We ran GGA-PBEsol on Co1 Mn1 Ni2 (space group #47) ([001] axis strained uniaxially by +0.5%) and found that its d_max from Co to its first coordination shell is 2.483 Å and its strain averaged over the two transverse directions is -0.117 %.